First-principles data

| Compound | Symmetry | Case | Theory | Result |
|---|---|---|---|---|
| tetragonal Ni$_{5}$PdPtCo | P4/mmm | - | DFT (PBEsol) | electronic DOS in a window of about ±0.2 eV centered on the Fermi energy 1.412 states/eV per atom; spin polarization near the Fermi level -69.46 %; highest spin magnetic moment among all atomic sites 1.861 μ_B; orbital moment m$_{orb}$ of the most strongly magnetic element 0.086 μ_B |
| NbZrW2C4 | P2/m | on the lattice of HfZrW2C4 | AM05 | electronic DOS in a window of about ±0.2 eV centered on the Fermi energy 0.367 states/eV per atom |